DFT results

AbA–BcB–CaC–BcB–CaC–BcB-stacked 6-layer MoS$_2$ slab, stacking order: bottom → top, anions: uppercase | optB86b-vdW (remark: not checked against measurements) | interlayer distance between the facing atomic planes of layers 1 and 2 from the bottom: 3.037 Å | interlayer distance between the facing atomic planes of layers 2 and 3 from the bottom: 3.035 Å | interlayer distance between the facing atomic planes of layers 3 and 4 from the bottom: 3.036 Å | interlayer distance between the facing atomic planes of layers 4 and 5 from the bottom: 3.036 Å | interlayer distance between the facing atomic planes of layers 5 and 6 from the bottom: 3.037 Å